r2SCAN+rVV10 predicts that the reaction GaCl(g) → GaCl* (adsorption of a growth species) on clean AlAs(110) (1.36 nm² cell) (remark: charges from the smooth valence density) has a Bader charge of the adsorbed Ga atom of 0.43 e and a Bader charge of the adsorbed Cl atom of -0.77 e.